Relaxed structures from a DFT study of these cases:
- a 2-atom Mn cluster on monolayer MoSe2
- a single Mn adatom on monolayer MoSe2
- a 3-atom Mn cluster on monolayer MoSe2
- a 4-atom Mn cluster on monolayer MoSe2
- a 5-atom Mn cluster on monolayer MoSe2
- a 6-atom Mn cluster on monolayer MoSe2

They can include metastable forms and reference structures, such as a clean host or a free molecule. Learned potentials proposed many of the starting structures, and made any amorphous part.

A slab (Mn5Mo16Se32, net moment 3 μB), relaxed in r2SCAN+rVV10:
53
Lattice="13.2152 0 0 6.6076 11.4447 0 0 0 21.8" pbc="T T F"
Se 6.644 9.541 1.839
Se 11.636 0.935 1.898
Se 1.707 0.972 1.862
Se 3.319 3.813 1.911
Se 6.575 3.836 1.907
Se 4.952 6.679 1.86
Se 8.297 6.651 1.876
Se 11.577 6.675 1.908
Se 14.85 6.701 1.921
Se 16.503 9.529 1.886
Se 9.981 9.561 1.861
Se 5.047 0.997 1.954
Se 13.168 3.809 1.961
Se 13.267 9.58 1.954
Se 9.915 3.754 2.084
Se 8.335 1.026 2.245
Mo 3.339 0.017 3.53
Mo 6.596 5.769 3.542
Mo 4.989 8.58 3.504
Mo 8.3 8.595 3.491
Mo 6.686 11.433 3.521
Mo 1.671 2.847 3.552
Mo 4.95 2.911 3.612
Mo 16.514 5.734 3.55
Mo 9.931 5.763 3.586
Mo 13.206 5.757 3.587
Mo 11.589 8.592 3.557
Mo 14.884 8.581 3.603
Mo 16.751 11.353 3.63
Mo 11.595 2.69 3.655
Mo 13.208 11.413 3.684
Mo 8.13 3.081 3.761
Se 6.674 9.508 5.15
Se 1.706 0.941 5.198
Mn 9.542 1.79 5.227
Se 3.269 3.843 5.227
Se 13.255 3.822 5.224
Se 4.952 6.719 5.183
Se 11.57 6.716 5.241
Se 14.884 6.671 5.238
Se 8.252 6.757 5.183
Se 9.916 9.548 5.173
Se 4.899 0.959 5.296
Se 16.635 9.417 5.292
Se 13.194 9.472 5.314
Se 11.754 0.793 5.421
Se 6.432 4.023 5.356
Se 9.724 4.118 5.598
Mn 14.985 11.131 5.885
Mn 7.11 1.772 6.109
Mn 11.598 2.949 6.977
Mn 9.401 1.745 7.754
Se 7.481 0.376 8.146

A slab (Mn5Mo16Se32, net moment 3 μB), relaxed in PBEsol:
53
Lattice="13.0708 0 0 6.5354 11.3196 0 0 0 21.5617" pbc="T T F"
Se 4.923 0.936 1.934
Se 6.577 3.783 1.909
Se 4.902 6.606 1.919
Se 8.186 6.598 1.937
Se 14.684 6.629 1.939
Se 6.535 9.42 1.906
Se 9.809 9.391 1.911
Se 16.33 9.447 1.946
Se 8.156 0.939 1.977
Se 1.608 0.985 1.962
Se 11.397 0.956 1.957
Se 3.225 3.771 1.955
Se 9.826 3.762 1.98
Se 13.097 3.754 2.02
Se 11.459 6.583 1.963
Se 13.078 9.453 1.954
Mo 4.93 2.871 3.547
Mo 9.79 11.282 3.541
Mo 8.161 2.836 3.626
Mo 6.541 5.66 3.588
Mo 9.807 5.661 3.622
Mo 13.105 5.669 3.637
Mo 16.314 5.694 3.578
Mo 4.906 8.493 3.586
Mo 8.155 8.491 3.594
Mo 11.454 8.496 3.6
Mo 14.711 8.508 3.617
Mo 13.069 11.308 3.642
Mo 16.322 11.306 3.634
Mo 19.56 11.29 3.578
Mo 1.657 2.834 3.691
Mo 11.445 2.805 3.659
Se 4.802 1.012 5.217
Se 4.904 6.617 5.242
Se 1.597 0.794 5.291
Se 11.443 0.908 5.301
Se 8.167 0.965 5.347
Se 6.532 3.791 5.268
Se 9.797 3.781 5.293
Se 3.398 3.856 5.336
Se 8.155 6.609 5.265
Se 11.443 6.608 5.276
Se 14.728 6.619 5.296
Se 6.524 9.419 5.268
Se 9.814 9.421 5.281
Se 13.047 9.402 5.34
Se 16.353 9.416 5.287
Se 13.052 3.783 5.397
Mn 1.807 2.769 6.618
Mn 6.287 0.078 6.869
Mn 10.362 10.848 7.304
Mn 4.083 1.842 7.524
Mn 1.795 0.593 7.677

A slab (Mn5Mo16Se32, net moment 3 μB), relaxed in rev-vdW-DF2:
53
Lattice="13.2148 0 0 6.6074 11.4444 0 0 0 21.7994" pbc="T T F"
Se 6.607 9.526 1.935
Se 9.915 9.495 1.948
Se 4.969 0.944 1.967
Se 1.627 0.983 1.987
Se 8.249 0.954 2.005
Se 11.527 0.964 1.988
Se 3.281 3.817 1.976
Se 6.644 3.824 1.95
Se 9.929 3.806 2.014
Se 13.231 3.802 2.037
Se 4.958 6.678 1.958
Se 8.273 6.669 1.976
Se 11.582 6.658 1.996
Se 14.851 6.695 1.971
Se 16.511 9.549 1.98
Se 13.223 9.554 1.978
Mo 4.982 2.896 3.598
Mo 6.611 5.721 3.637
Mo 16.499 5.751 3.626
Mo 4.966 8.589 3.629
Mo 8.24 8.589 3.637
Mo 11.584 8.594 3.64
Mo 9.893 11.4 3.594
Mo 19.779 11.411 3.621
Mo 11.572 2.838 3.696
Mo 1.676 2.875 3.703
Mo 8.25 2.867 3.671
Mo 9.916 5.724 3.667
Mo 13.245 5.729 3.679
Mo 14.87 8.595 3.655
Mo 13.216 11.434 3.675
Mo 16.503 11.435 3.674
Se 1.62 0.834 5.34
Se 11.567 0.921 5.349
Se 4.859 1.003 5.279
Se 6.602 3.832 5.326
Se 9.909 3.82 5.345
Se 4.958 6.693 5.3
Se 8.247 6.685 5.319
Se 11.571 6.687 5.328
Se 14.886 6.691 5.345
Se 6.6 9.528 5.329
Se 9.919 9.53 5.338
Se 16.533 9.521 5.332
Se 8.252 0.967 5.383
Se 13.211 3.822 5.422
Se 3.409 3.875 5.351
Se 13.195 9.521 5.374
Mn 1.861 2.819 6.823
Mn 6.321 0.063 7.109
Mn 10.414 10.81 7.511
Mn 1.743 0.523 7.762
Mn 4.103 1.712 7.76

A slab (Mn5Mo16Se32, net moment 3 μB), relaxed in PBEsol:
53
Lattice="13.0708 0 0 6.5354 11.3196 0 0 0 21.5617" pbc="T T F"
Se 8.133 0.942 1.905
Se 11.472 0.942 1.905
Se 6.52 3.747 1.924
Se 13.086 3.747 1.924
Se 9.803 3.765 1.907
Se 8.177 6.625 1.913
Se 11.429 6.624 1.913
Se 1.641 0.95 1.988
Se 4.895 0.95 1.989
Se 3.268 3.804 2.001
Se 4.9 6.596 1.966
Se 14.706 6.596 1.966
Se 6.534 9.43 1.965
Se 9.802 9.444 1.972
Se 13.073 9.431 1.965
Se 16.339 9.412 1.969
Mo 9.803 0.067 3.543
Mo 4.914 2.847 3.643
Mo 8.172 2.822 3.578
Mo 11.434 2.822 3.579
Mo 14.692 2.847 3.642
Mo 6.588 5.63 3.57
Mo 13.019 5.63 3.569
Mo 9.803 5.657 3.571
Mo 4.929 8.474 3.628
Mo 8.165 8.478 3.621
Mo 11.441 8.478 3.62
Mo 14.678 8.474 3.628
Mo 13.088 11.317 3.63
Mo 19.589 11.317 3.629
Mo 16.338 5.702 3.653
Mo 9.803 11.318 3.65
Se 9.803 3.774 5.238
Se 16.339 9.566 5.243
Se 1.621 0.949 5.299
Se 4.914 0.95 5.299
Se 8.197 0.954 5.272
Se 11.41 0.954 5.272
Se 3.267 3.8 5.35
Se 6.581 3.766 5.272
Se 13.026 3.766 5.272
Se 5.042 6.544 5.325
Se 14.564 6.544 5.325
Se 8.196 6.58 5.261
Se 11.41 6.581 5.261
Se 9.804 9.415 5.295
Se 6.545 9.436 5.354
Se 13.061 9.434 5.354
Mn 14.976 8.378 6.774
Mn 17.701 8.377 6.775
Mn 16.338 6.164 6.865
Mn 16.338 10.216 7.684
Mn 16.337 7.873 8.601

A slab (Mn5Mo16Se32, net moment 3 μB), relaxed in rev-vdW-DF2:
53
Lattice="13.2148 0 0 6.6074 11.4444 0 0 0 21.7994" pbc="T T F"
Se 8.234 0.946 1.944
Se 11.588 0.946 1.944
Se 9.911 3.808 1.937
Se 8.265 6.692 1.942
Se 11.557 6.692 1.942
Se 1.657 0.96 2.013
Se 4.95 0.96 2.013
Se 3.304 3.848 2.029
Se 6.593 3.791 1.952
Se 13.229 3.791 1.952
Se 4.954 6.67 2.001
Se 14.868 6.67 2.001
Se 6.604 9.536 1.995
Se 9.911 9.547 1.997
Se 13.218 9.537 1.995
Se 16.519 9.52 2.007
Mo 9.911 0.055 3.605
Mo 8.262 2.854 3.617
Mo 11.56 2.854 3.616
Mo 6.658 5.689 3.61
Mo 9.911 5.719 3.611
Mo 13.164 5.689 3.611
Mo 6.622 -0.001 3.668
Mo 13.2 -0.001 3.668
Mo 4.969 2.878 3.676
Mo 14.854 2.878 3.677
Mo 16.518 5.765 3.696
Mo 4.977 8.573 3.669
Mo 8.258 8.571 3.656
Mo 11.564 8.571 3.656
Mo 14.845 8.573 3.669
Mo 9.911 11.443 3.683
Se 1.643 0.96 5.345
Se 4.965 0.96 5.345
Se 8.277 0.973 5.322
Se 11.545 0.974 5.322
Se 6.649 3.805 5.321
Se 9.911 3.814 5.287
Se 13.172 3.805 5.321
Se 8.287 6.654 5.309
Se 11.536 6.655 5.309
Se 9.911 9.521 5.34
Se 16.518 9.655 5.331
Se 3.304 3.835 5.392
Se 5.09 6.624 5.38
Se 14.732 6.625 5.38
Se 6.622 9.537 5.39
Se 13.2 9.537 5.389
Mn 15.136 8.451 6.914
Mn 17.903 8.452 6.912
Mn 16.519 6.198 6.96
Mn 16.52 10.268 7.904
Mn 16.521 7.865 8.774

A slab (Mn6Mo16Se32, net moment 0.1 μB), relaxed in r2SCAN+rVV10:
54
Lattice="13.2152 0 0 6.6076 11.4447 0 0 0 21.8" pbc="T T F"
Se 6.579 9.538 1.944
Se 4.99 0.948 1.98
Se 8.277 0.935 2.03
Se 1.629 0.965 1.985
Se 11.572 0.956 2.041
Se 3.307 3.825 1.975
Se 6.615 3.799 1.984
Se 9.913 3.799 1.978
Se 13.205 3.844 1.989
Se 4.949 6.674 1.967
Se 8.265 6.654 1.957
Se 11.567 6.701 2.017
Se 14.857 6.697 2.006
Se 9.936 9.538 1.988
Se 13.209 9.53 2.038
Se 16.502 9.539 2.029
Mo 3.316 0.028 3.609
Mo 4.952 2.858 3.638
Mo 14.855 2.901 3.629
Mo 3.307 5.727 3.643
Mo 6.588 5.712 3.628
Mo 9.913 5.689 3.627
Mo 4.969 8.562 3.642
Mo 8.226 8.585 3.575
Mo 6.622 11.388 3.649
Mo 8.27 2.867 3.661
Mo 11.563 2.909 3.664
Mo 13.224 5.734 3.668
Mo 11.558 8.588 3.696
Mo 14.853 8.572 3.688
Mo 13.217 11.442 3.685
Mo 16.53 11.433 3.693
Se 1.684 0.997 5.298
Se 4.941 0.962 5.31
Se 8.268 0.97 5.337
Se 11.593 0.977 5.344
Se 3.304 3.823 5.296
Se 6.595 3.817 5.299
Se 9.899 3.828 5.332
Se 13.233 3.828 5.322
Se 4.961 6.66 5.306
Se 8.255 6.68 5.267
Se 14.879 6.659 5.332
Se 9.826 9.585 5.309
Se 11.539 6.643 5.364
Se 6.629 9.427 5.378
Se 13.22 9.547 5.384
Se 16.55 9.518 5.351
Mn 0.167 0.065 7.077
Mn 11.416 8.576 7.112
Mn 9.03 7.402 7.655
Mn 17.725 10.114 7.701
Mn 9.261 10.122 7.756
Mn 6.89 9 7.923

A slab (Mn6Mo16Se32, net moment 2 μB), relaxed in r2SCAN+rVV10:
54
Lattice="13.2152 0 0 6.6076 11.4447 0 0 0 21.8" pbc="T T F"
Se 4.937 0.949 2.046
Se 1.676 0.95 2.017
Se 8.244 0.955 2.012
Se 11.558 0.96 1.98
Se 3.313 3.813 1.991
Se 6.595 3.806 2.007
Se 9.903 3.81 2.009
Se 13.223 3.801 1.975
Se 4.952 6.674 1.978
Se 8.247 6.662 1.975
Se 11.563 6.675 1.989
Se 14.876 6.677 1.985
Se 6.605 9.548 1.986
Se 16.517 9.543 1.996
Se 9.924 9.551 1.985
Se 13.227 9.555 1.98
Mo 13.197 0.027 3.638
Mo 11.584 2.849 3.648
Mo 14.878 2.884 3.649
Mo 3.312 5.721 3.65
Mo 6.586 5.726 3.647
Mo 9.897 5.736 3.642
Mo 13.233 5.696 3.631
Mo 4.944 8.564 3.642
Mo 8.275 8.566 3.612
Mo 11.592 8.604 3.633
Mo 14.857 8.583 3.648
Mo 9.915 0.009 3.656
Mo 4.935 2.882 3.671
Mo 8.241 2.858 3.665
Mo 9.899 11.418 3.691
Mo 13.217 11.423 3.678
Se 8.266 0.949 5.327
Se 11.564 0.952 5.32
Se 3.291 3.836 5.331
Se 9.926 3.818 5.316
Se 13.221 3.822 5.317
Se 4.951 6.679 5.319
Se 11.594 6.673 5.29
Se 14.87 6.668 5.299
Se 6.611 9.543 5.279
Se 13.22 9.521 5.332
Se 16.517 9.531 5.299
Se 1.604 0.979 5.357
Se 4.978 0.973 5.363
Se 6.616 3.844 5.353
Se 8.238 6.712 5.356
Se 9.926 9.439 5.365
Mn 9.844 11.412 6.985
Mn 8.458 4.746 7.326
Mn 7.683 9.968 7.637
Mn 10.675 6.292 7.661
Mn 8.21 7.312 7.953
Mn 10.244 8.98 8.008

A slab (Mn6Mo16Se32, net moment 28 μB), relaxed in r2SCAN+rVV10:
54
Lattice="13.2152 0 0 6.6076 11.4447 0 0 0 21.8" pbc="T T F"
Se 1.659 0.957 2.005
Se 4.95 0.956 1.989
Se 8.261 0.957 1.991
Se 11.566 0.96 1.997
Se 3.303 3.809 1.989
Se 6.605 3.814 1.999
Se 9.907 3.83 2.029
Se 13.212 3.803 1.987
Se 4.96 6.676 1.991
Se 8.271 6.665 2.029
Se 11.547 6.667 2.006
Se 14.87 6.68 1.98
Se 6.614 9.536 1.997
Se 9.899 9.541 1.987
Se 13.22 9.538 1.98
Se 16.532 9.545 1.988
Mo 6.601 0.011 3.64
Mo 3.31 5.711 3.64
Mo 13.214 5.713 3.631
Mo 11.555 8.587 3.631
Mo 14.882 8.592 3.632
Mo 0.003 0.002 3.657
Mo 3.31 0.004 3.657
Mo 9.91 0.004 3.654
Mo 8.24 2.849 3.66
Mo 1.658 2.865 3.657
Mo 4.95 2.858 3.654
Mo 11.569 2.856 3.655
Mo 6.587 5.711 3.66
Mo 9.923 5.729 3.695
Mo 4.959 8.58 3.654
Mo 8.258 8.591 3.655
Se 8.251 0.939 5.315
Se 1.657 0.957 5.311
Se 4.96 0.955 5.318
Se 11.568 0.951 5.315
Se 3.306 3.818 5.318
Se 6.595 3.808 5.318
Se 9.896 3.771 5.348
Se 13.217 3.826 5.314
Se 4.938 6.676 5.315
Se 8.214 6.685 5.349
Se 14.867 6.668 5.282
Se 6.607 9.542 5.315
Se 9.922 9.533 5.314
Se 13.209 9.541 5.282
Se 16.519 9.537 5.309
Se 11.641 6.721 5.436
Mn 9.729 5.617 7.167
Mn 12.402 4.343 7.797
Mn 9.967 8.57 7.797
Mn 14.312 6.565 7.87
Mn 11.816 6.82 7.926
Mn 12.848 9.107 7.87

A slab (Mn6Mo16Se32, net moment 2 μB), relaxed in r2SCAN+rVV10:
54
Lattice="13.2152 0 0 6.6076 11.4447 0 0 0 21.8" pbc="T T F"
Se 3.311 3.751 1.938
Se 6.676 9.581 1.932
Se 1.672 0.95 2.004
Se 4.975 0.952 2.027
Se 8.249 0.963 2
Se 11.574 0.956 1.98
Se 6.604 3.81 2.002
Se 9.899 3.82 1.998
Se 13.213 3.8 1.98
Se 4.941 6.691 2.015
Se 8.236 6.689 2.025
Se 11.537 6.684 1.992
Se 14.842 6.682 1.98
Se 9.93 9.533 2.02
Se 13.214 9.535 2.021
Se 16.505 9.524 2.012
Mo 9.913 0.035 3.634
Mo 1.664 2.864 3.648
Mo 11.56 2.857 3.641
Mo 3.238 5.603 3.589
Mo 13.176 5.708 3.627
Mo 5.076 8.701 3.603
Mo 4.943 2.88 3.667
Mo 8.257 2.864 3.665
Mo 6.609 5.678 3.66
Mo 9.907 5.715 3.66
Mo 8.242 8.627 3.667
Mo 11.572 8.569 3.684
Mo 14.831 8.565 3.675
Mo 6.618 11.444 3.652
Mo 9.923 11.441 3.671
Mo 13.237 11.44 3.683
Se 4.851 6.735 5.229
Se 1.656 0.965 5.311
Se 4.96 0.959 5.321
Se 8.282 0.962 5.325
Se 11.569 0.968 5.302
Se 9.921 3.809 5.313
Se 13.203 3.803 5.296
Se 14.842 6.599 5.304
Se 8.269 6.694 5.329
Se 11.56 6.651 5.325
Se 9.917 9.543 5.33
Se 16.566 9.568 5.289
Se 3.287 3.801 5.372
Se 6.611 3.771 5.372
Se 13.213 9.535 5.381
Se 6.641 9.582 5.385
Mn 6.457 5.829 6.979
Mn 15.085 8.392 7.117
Mn 17.999 8.366 7.306
Mn 3.563 5.973 7.397
Mn 5.57 6.852 9.247
Mn 16.226 7.649 9.354

A slab (Mn6Mo16Se32), relaxed in r2SCAN+rVV10:
54
Lattice="13.2152 0 0 6.6076 11.4447 0 0 0 21.8" pbc="T T F"
Se 1.659 0.957 2.002
Se 4.95 0.952 1.986
Se 8.264 0.958 1.992
Se 3.296 3.813 1.993
Se 6.606 3.813 1.983
Se 9.906 3.792 1.964
Se 13.197 3.795 2.037
Se 4.957 6.676 1.998
Se 8.268 6.675 2.007
Se 11.565 6.684 1.972
Se 14.864 6.673 1.982
Se 6.612 9.54 1.99
Se 9.908 9.548 1.985
Se 13.223 9.542 1.98
Se 16.525 9.546 1.998
Se 11.584 0.98 2.053
Mo 6.603 0.003 3.643
Mo 4.955 2.857 3.643
Mo 8.252 2.867 3.649
Mo 6.597 5.7 3.644
Mo 9.943 5.665 3.624
Mo 13.209 5.736 3.634
Mo 11.558 8.61 3.626
Mo 14.866 8.582 3.645
Mo 3.309 0.003 3.656
Mo 9.893 0 3.662
Mo 1.673 2.839 3.663
Mo 11.5 2.911 3.693
Mo 16.513 5.72 3.65
Mo 4.964 8.588 3.657
Mo 8.259 8.612 3.651
Mo 6.656 11.415 3.674
Se 1.679 0.947 5.334
Se 11.57 0.913 5.318
Se 4.962 0.957 5.306
Se 8.243 0.955 5.312
Se 3.321 3.814 5.31
Se 6.59 3.808 5.314
Se 4.955 6.671 5.303
Se 8.279 6.675 5.299
Se 11.559 6.691 5.315
Se 14.864 6.68 5.306
Se 6.614 9.513 5.339
Se 9.921 9.521 5.333
Se 13.212 9.542 5.296
Se 16.513 9.53 5.309
Se 13.262 3.841 5.373
Se 9.816 3.859 5.432
Mn 11.609 2.829 7.014
Mn 9.971 7.25 7.349
Mn 12.284 5.41 7.555
Mn 9.75 4.628 7.841
Mn 11.439 3.682 9.583
Mn 11.104 6.385 9.597

A slab (Mn6Mo16Se32), relaxed in r2SCAN+rVV10:
54
Lattice="13.2152 0 0 6.6076 11.4447 0 0 0 21.8" pbc="T T F"
Se 9.863 3.847 1.915
Se 11.547 0.935 2.004
Se 1.653 0.953 1.98
Se 4.957 0.951 1.993
Se 8.252 0.952 1.994
Se 3.346 3.838 1.968
Se 6.616 3.815 2.006
Se 13.219 3.808 1.992
Se 4.959 6.691 2.017
Se 8.269 6.683 2.015
Se 11.552 6.677 1.988
Se 14.878 6.688 1.992
Se 6.615 9.507 1.978
Se 9.914 9.534 2.006
Se 13.214 9.53 2.011
Se 16.52 9.536 2.011
Mo 1.732 2.876 3.616
Mo 8.303 2.871 3.643
Mo 11.442 2.914 3.583
Mo 13.215 5.752 3.629
Mo 6.626 11.383 3.626
Mo 3.309 0.003 3.653
Mo 4.96 2.852 3.655
Mo 3.302 5.721 3.658
Mo 6.617 5.727 3.663
Mo 9.923 5.688 3.657
Mo 4.974 8.612 3.674
Mo 8.264 8.595 3.672
Mo 11.56 8.572 3.668
Mo 14.866 8.585 3.666
Mo 13.204 11.443 3.658
Mo 16.479 11.429 3.669
Se 4.95 0.948 5.323
Se 1.644 0.973 5.306
Se 11.569 0.987 5.283
Se 3.326 3.808 5.35
Se 6.627 3.81 5.301
Se 13.185 3.787 5.267
Se 11.568 6.642 5.34
Se 4.961 6.678 5.316
Se 8.275 6.671 5.317
Se 14.847 6.671 5.336
Se 9.919 9.546 5.328
Se 13.206 9.539 5.323
Se 8.222 0.97 5.352
Se 9.918 3.795 5.397
Se 6.612 9.55 5.371
Se 16.514 9.515 5.369
Mn 9.931 0.057 7.071
Mn 15.006 4.775 7.269
Mn 12.332 4.899 7.509
Mn 19.238 11.397 7.474
Mn 11.115 2.435 7.572
Mn 13.808 2.417 7.707

A slab (Mn6Mo16Se32, net moment 2 μB), relaxed in r2SCAN+rVV10:
54
Lattice="13.2152 0 0 6.6076 11.4447 0 0 0 21.8" pbc="T T F"
Se 8.269 0.935 2.031
Se 1.634 0.959 1.995
Se 4.991 0.959 1.96
Se 11.562 0.952 2.033
Se 3.306 3.821 1.979
Se 6.616 3.8 1.988
Se 9.916 3.799 1.985
Se 13.202 3.833 1.988
Se 4.949 6.67 1.959
Se 8.261 6.651 1.957
Se 11.571 6.701 2.012
Se 14.86 6.692 2.001
Se 9.938 9.542 1.963
Se 13.206 9.532 2.041
Se 16.501 9.54 2.03
Se 6.58 9.552 1.969
Mo 3.349 0.024 3.603
Mo 4.954 2.851 3.641
Mo 14.856 2.897 3.633
Mo 3.31 5.731 3.642
Mo 6.578 5.718 3.628
Mo 9.921 5.699 3.629
Mo 4.958 8.54 3.64
Mo 8.252 8.592 3.567
Mo 6.585 0.009 3.683
Mo 8.269 2.863 3.662
Mo 11.567 2.886 3.666
Mo 13.227 5.73 3.663
Mo 11.541 8.594 3.686
Mo 14.856 8.562 3.687
Mo 6.602 11.422 3.66
Mo 16.531 11.442 3.695
Se 1.703 0.998 5.295
Se 4.939 0.964 5.33
Se 8.254 0.966 5.336
Se 3.308 3.825 5.295
Se 6.597 3.819 5.299
Se 9.903 3.829 5.328
Se 13.227 3.824 5.323
Se 4.958 6.658 5.318
Se 8.261 6.685 5.258
Se 14.879 6.654 5.332
Se 16.544 9.51 5.335
Se 9.822 9.59 5.31
Se 11.581 0.979 5.37
Se 11.553 6.647 5.367
Se 6.639 9.426 5.38
Se 13.216 9.542 5.382
Mn 0.19 0.047 7.011
Mn 11.396 8.6 7.047
Mn 9.082 7.391 7.682
Mn 17.793 10.086 7.655
Mn 9.279 10.186 7.779
Mn 6.957 9.008 7.912

A slab (Mn6Mo16Se32, net moment 8 μB), relaxed in r2SCAN+rVV10:
54
Lattice="13.2152 0 0 6.6076 11.4447 0 0 0 21.8" pbc="T T F"
Se 4.979 0.945 2.003
Se 1.651 0.965 1.99
Se 8.248 0.953 2.012
Se 11.55 0.963 1.987
Se 3.309 3.812 2.026
Se 6.604 3.807 2.009
Se 9.914 3.805 2.005
Se 13.233 3.808 2.024
Se 4.963 6.686 1.959
Se 8.263 6.666 1.982
Se 11.572 6.671 2.008
Se 14.852 6.69 1.979
Se 6.609 9.54 1.964
Se 9.916 9.519 1.964
Se 16.511 9.547 1.977
Se 13.211 9.552 2.013
Mo 6.594 5.747 3.64
Mo 16.52 5.781 3.625
Mo 8.257 8.581 3.63
Mo 14.881 8.588 3.647
Mo 18.171 8.588 3.624
Mo 9.914 11.413 3.616
Mo 19.801 11.436 3.626
Mo 6.616 -0.001 3.683
Mo 1.657 2.85 3.682
Mo 4.963 2.839 3.652
Mo 8.26 2.86 3.663
Mo 11.565 2.852 3.668
Mo 9.908 5.718 3.654
Mo 13.235 5.728 3.669
Mo 11.544 8.589 3.654
Mo 16.521 11.434 3.652
Se 1.648 0.878 5.306
Se 11.567 0.937 5.315
Se 6.616 3.845 5.339
Se 9.915 3.821 5.321
Se 4.96 6.707 5.299
Se 8.253 6.686 5.3
Se 11.557 6.675 5.31
Se 14.88 6.694 5.319
Se 6.599 9.528 5.285
Se 9.891 9.525 5.317
Se 13.22 9.491 5.342
Se 16.536 9.53 5.306
Se 4.883 0.896 5.39
Se 8.301 0.972 5.351
Se 13.217 3.814 5.356
Se 3.302 3.922 5.388
Mn 4.896 2.869 7.029
Mn 1.94 2.721 7.129
Mn 13.213 11.443 7.083
Mn 3.882 0.457 7.754
Mn 5.914 1.536 9.106
Mn 3.496 2.606 9.25

A slab (Mn6Mo16Se32, net moment 10 μB), relaxed in r2SCAN+rVV10:
54
Lattice="13.2152 0 0 6.6076 11.4447 0 0 0 21.8" pbc="T T F"
Se 3.303 3.746 1.928
Se 6.663 9.568 1.938
Se 1.659 0.946 2.003
Se 4.97 0.948 2.022
Se 8.246 0.97 1.99
Se 11.575 0.958 1.97
Se 6.593 3.831 2.009
Se 9.9 3.824 1.992
Se 13.217 3.804 1.973
Se 4.937 6.69 2.02
Se 8.24 6.683 2.009
Se 11.543 6.682 1.991
Se 14.858 6.687 2.005
Se 9.923 9.525 2.022
Se 13.222 9.534 2.018
Se 16.51 9.534 2.017
Mo 9.918 0.051 3.627
Mo 1.661 2.864 3.647
Mo 11.568 2.858 3.634
Mo 3.26 5.573 3.602
Mo 13.177 5.698 3.629
Mo 5.069 8.688 3.617
Mo 4.922 2.875 3.662
Mo 8.261 2.871 3.654
Mo 6.618 5.722 3.673
Mo 9.903 5.72 3.657
Mo 8.233 8.6 3.664
Mo 11.579 8.567 3.679
Mo 14.841 8.59 3.686
Mo 6.605 11.437 3.651
Mo 9.915 11.441 3.666
Mo 13.239 11.44 3.677
Se 4.862 6.71 5.235
Se 1.645 0.959 5.306
Se 4.957 0.954 5.315
Se 8.282 0.973 5.32
Se 11.569 0.975 5.305
Se 6.601 3.786 5.349
Se 9.923 3.809 5.307
Se 13.201 3.799 5.3
Se 14.853 6.594 5.295
Se 11.56 6.651 5.323
Se 9.914 9.536 5.318
Se 16.575 9.598 5.304
Se 3.289 3.778 5.385
Se 8.282 6.698 5.355
Se 13.208 9.541 5.381
Se 6.64 9.573 5.404
Mn 6.485 5.805 7.026
Mn 15.099 8.432 7.088
Mn 18.055 8.418 7.237
Mn 3.603 6.014 7.443
Mn 5.511 6.727 9.246
Mn 16.407 7.932 9.284

A slab (Mn6Mo16Se32, net moment 2 μB), relaxed in PBEsol:
54
Lattice="13.0708 0 0 6.5354 11.3196 0 0 0 21.5617" pbc="T T F"
Se 4.946 0.947 1.918
Se 1.597 0.962 1.923
Se 3.266 3.782 1.926
Se 6.546 3.757 1.936
Se 9.815 3.754 1.946
Se 13.052 3.805 1.947
Se 8.162 6.548 1.88
Se 4.894 6.597 1.911
Se 9.837 9.434 1.916
Se 8.191 0.922 1.989
Se 11.444 0.929 1.997
Se 11.439 6.634 1.976
Se 14.691 6.626 1.962
Se 13.066 9.425 1.997
Se 16.309 9.444 1.975
Se 6.519 9.453 1.954
Mo 3.268 0.04 3.539
Mo 8.191 8.428 3.52
Mo 0.027 0.013 3.633
Mo 6.532 0.001 3.644
Mo 4.899 2.828 3.591
Mo 8.178 2.832 3.621
Mo 11.454 2.843 3.627
Mo 14.688 2.859 3.588
Mo 6.521 5.656 3.583
Mo 9.788 5.655 3.585
Mo 13.076 5.681 3.634
Mo 16.339 5.667 3.596
Mo 17.943 8.458 3.594
Mo 11.424 8.51 3.654
Mo 14.699 8.479 3.655
Mo 16.357 11.301 3.668
Se 8.165 6.585 5.25
Se 9.681 9.527 5.242
Se 1.713 0.999 5.291
Se 4.876 0.953 5.267
Se 8.17 0.96 5.304
Se 3.27 3.786 5.253
Se 6.52 3.776 5.261
Se 9.803 3.788 5.28
Se 13.085 3.783 5.29
Se 4.899 6.587 5.276
Se 11.405 6.576 5.348
Se 14.719 6.584 5.303
Se 6.562 9.264 5.305
Se 16.375 9.406 5.334
Se 11.459 0.968 5.367
Se 13.081 9.45 5.358
Mn 6.675 11.211 6.639
Mn 11.197 8.547 6.833
Mn 8.982 7.584 7.458
Mn 8.903 10.106 7.476
Mn 17.844 10.149 7.482
Mn 6.943 8.966 7.715

A slab (Mn6Mo16Se32, net moment 2 μB), relaxed in rev-vdW-DF2:
54
Lattice="13.2148 0 0 6.6074 11.4444 0 0 0 21.7994" pbc="T T F"
Se 8.253 6.625 1.911
Se 4.947 6.668 1.945
Se 9.943 9.542 1.943
Se 8.279 0.933 2.022
Se 11.565 0.94 2.027
Se 1.622 0.973 1.959
Se 4.997 0.958 1.953
Se 3.302 3.824 1.96
Se 6.616 3.798 1.97
Se 9.92 3.797 1.978
Se 13.2 3.843 1.978
Se 11.566 6.7 2.002
Se 14.857 6.697 1.994
Se 13.212 9.532 2.025
Se 16.49 9.547 2.005
Se 6.589 9.553 1.98
Mo 3.309 0.039 3.587
Mo 4.951 2.86 3.636
Mo 14.854 2.891 3.632
Mo 6.594 5.718 3.624
Mo 9.898 5.717 3.627
Mo 16.52 5.728 3.641
Mo 8.281 8.527 3.558
Mo 18.14 8.552 3.636
Mo 0.024 0.01 3.668
Mo 6.602 0 3.685
Mo 8.267 2.862 3.663
Mo 11.575 2.876 3.666
Mo 13.221 5.74 3.672
Mo 11.552 8.599 3.686
Mo 14.861 8.575 3.694
Mo 16.534 11.425 3.708
Se 1.72 1.005 5.334
Se 4.935 0.964 5.323
Se 3.306 3.828 5.31
Se 6.594 3.819 5.314
Se 9.91 3.83 5.333
Se 13.226 3.825 5.339
Se 4.955 6.66 5.327
Se 8.256 6.669 5.294
Se 9.808 9.617 5.283
Se 8.259 0.967 5.357
Se 11.584 0.978 5.407
Se 11.537 6.652 5.387
Se 14.88 6.66 5.352
Se 6.636 9.38 5.351
Se 13.213 9.547 5.405
Se 16.553 9.512 5.383
Mn 6.755 11.348 6.785
Mn 11.289 8.613 7.006
Mn 9.069 10.182 7.618
Mn 9.052 7.556 7.664
Mn 18.037 10.219 7.703
Mn 7.029 9.036 7.787
